{"formula": "Si(100)-(2×1), with one H on each dimer atom", "case": "etch step (*Si)2Si(OH)2 + H2O(g) + H2O(g) → (*Si)Si(OH)3 + *SiH + H2O(g) (H2O breaking the Si-Si back bond, with a second H2O as the proton's relay; once the site has reacted with 1 H2O), 1.18 nm² cell", "xc": "transition-state theory on HSE06-D3(BJ)//r²SCAN+rVV10", "remark": "r2SCAN+rVV10 missed its lab check on barriers", "log10(k/s⁻¹) from the adsorbed state at 25 °C": -12.9, "log10(k/s⁻¹) from the adsorbed state at 250 °C": -2.6, "log10(k/s⁻¹) from the adsorbed state at 600 °C": 2.8}